DFT results

orthorhombic CuInZrTe₂S (Cmcm, No. 63) | HSE06 | calculated E_g (direct): 0.38 eV | calculated E_g^SOC: 0.21 eV | calculated lowest direct energy gap with spin–orbit effects: 0.21 eV
monoclinic Na₃U₂PuN₆ (C2/m, No. 12) | r2SCAN shifted to the HSE06 gap | long-wavelength index of refraction: 2.60 | optical permittivity ε_opt: 6.75 | 589 nm refractive index: 3.14 | zero-frequency electronic birefringence Δn(0): 0.667 | refractive-index anisotropy at 589 nm: 1.330 | lowest photon energy with direct absorption coefficient α_dir ≥ 1 μm⁻¹: 2.04 eV
LaHf2Rh2 (I4/mmm) | r2SCAN | La 5d partial density of states at the Fermi level per eV per La atom: 1.11 | La 4f partial density of states at the Fermi level per eV per La atom: 0.086 | Hf 5d partial density of states at the Fermi level per eV per Hf atom: 0.95 | Rh 4d partial density of states at the Fermi level per eV per Rh atom: 0.22
matlockite-type TbOCl | r2SCAN (remark: 4f levels left out) | E_above_hull: 0.0 meV/atom | calculated density: 6.86 g/cm3